compound & space group & case & theory & result \\
\hline
F$_{5}$LiTe & C2, monoclinic & wavelength: 532 & crystal optics for second-harmonic generation (r2SCAN's bands, shifted to HSE06's gap) & birefringence Δn at 532 nm 0.046; short-wavelength phase-matching limit of the SHG output 319 nm \\
LiHCO$_{2}$·H$_{2}$O & Amm2, orthorhombic & wavelength: 532 & crystal optics for second-harmonic generation (r2SCAN's bands, shifted to HSE06's gap) & birefringence Δn at 532 nm 0.183; short-wavelength phase-matching limit of the SHG output 194 nm \\
LiBF3(BF4) & P3 & wavelength: 532 & crystal optics for second-harmonic generation (r2SCAN's bands, shifted to HSE06's gap) & birefringence Δn at 532 nm 0.024; shortest phase-matching wavelength 184 nm \\
NOP & P3$_{2}$, trigonal & wavelength: 532 & crystal optics for second-harmonic generation (r2SCAN's bands, shifted to HSE06's gap) & birefringence Δn at 532 nm 0.029; short-wavelength phase-matching limit of the SHG output 452 nm \\